Calculated properties

the gas-phase reaction SiCl3(CH2CH2CH3) + cyclo[NHSiH2NHSiH2] → SiCl2(CH2CH2CH3)(cyclo[NSiH2NHSiH2]) + HCl, second reactant: a molecular model of a silazane ring of two Si; surface modeled: silicon nitride by ωB97M-V//ωB97X-D3(BJ) (remark: not checked against measurements; a structure keeps a stray imaginary mode) → reaction enthalpy at 298 K -1.6 kJ/mol, Gibbs energy of reaction at 100 °C and 1 bar 7.6 kJ/mol, Gibbs energy of reaction at 200 °C and 1 bar 10.9 kJ/mol, Gibbs energy of reaction at 300 °C and 1 bar 14.2 kJ/mol, Gibbs energy of reaction at 400 °C and 1 bar 17.6 kJ/mol
gas-phase reaction Si(NMe2)3(OMe) → SiH(NMe2)3 + HCHO by r2SCAN-D4//PBE0-D3(BJ) (remark: not checked against measurements) → reaction enthalpy at 298 K 211.1 kJ/mol
gas-phase reaction WCl4 → WCl3 + Cl by PBE0-D3(BJ) → reaction enthalpy at 298 K 368.5 kJ/mol, reaction entropy at 298 K and 1 bar 136 J/(mol K)
gas-phase reaction Hf(CH3O)(MeCp)2(CH3) → Hf(CH3O)(MeCp)2 + CH3 by PBE0-D3(BJ) (remark: not checked against measurements) → reaction enthalpy at 298 K 263.6 kJ/mol, reaction entropy at 298 K and 1 bar 170 J/(mol K)
gas-phase reaction MoO2Br2 + Si(NH2)(OSiH3)3 → MoO2(NH2)Br + SiBr(OSiH3)3, second reactant: a molecular model of an amino group on oxide; surface modeled: silicon oxynitride by PW6B95-D3(BJ)//ωB97X-D3(BJ) (remark: not checked against measurements) → reaction enthalpy at 298 K 21.2 kJ/mol
the gas-phase reaction Ga(OEt) → Ga(OH) + C2H4 by ωB97M-V//PBE0-D3(BJ) (remark: not checked against measurements) → reaction enthalpy at 298 K 50.7 kJ/mol, Gibbs energy of reaction at 298 K and 1 bar 8 kJ/mol, Gibbs energy of reaction at 500 K and 1 bar -23 kJ/mol, Gibbs energy of reaction at 700 K and 1 bar -55 kJ/mol
gas-phase abstraction Ru(PhEt)(chd) + CH3 → Ru(cyclo[C(CH2CH2)CHCHCHCHCH])(chd) + CH4, PhEt: ethylbenzene, chd: 1,3-cyclohexadiene by PW6B95-D3(BJ)//ωB97X-D3(BJ) (remark: the same calculation in ωB97M-V missed its lab check on transition metals' reaction enthalpies) → reaction enthalpy at 298 K -20.6 kJ/mol
gas-phase reaction TaCl5 → TaCl4 + Cl by ωB97M-V//PBE0-D3(BJ) → reaction enthalpy at 298 K 341.2 kJ/mol